Computed values

Li4Zr2Se3S3 (Cm) by r2SCAN (remark: without LO-TO splitting) -> ω_max(Γ) 444 cm^-1
Zn3Sn2S3Se2 (R3m), P = 2 GPa by PBEsol (remark: doubtful: differences from other cells or methods may come from unequal k-meshes, smearings or other settings; without LO-TO splitting) -> ω_max(Γ) 257 cm^-1
NbSe2IBr (P-1) by r²SCAN+D3(BJ) (remark: without LO-TO splitting) -> ω_max(Γ) 344 cm^-1
MgSe (Pmmn) by PBEsol (remark: without LO-TO splitting) -> ω_max(Γ) 333 cm^-1
In4P2AsSb (P3m1) by GFN1-xTB (tight binding) (remark: without LO-TO splitting) -> ω_max(Γ) 336 cm^-1
LaIrGe (P-6m2) by PET-OMat-S (machine-learned potential) (remark: without LO-TO splitting) -> ω_max(Γ) 212 cm^-1
NaNiCl3 (R-3) by MACE-MPA-0 (machine-learned potential) (remark: without LO-TO splitting) -> ω_max(Γ) 253 cm^-1
CaAu2AgZn2 (P-3m1), -3% biaxial strain in the (0001) plane, other dimensions held by r2SCAN (remark: without LO-TO splitting) -> ω_max(Γ) 213 cm^-1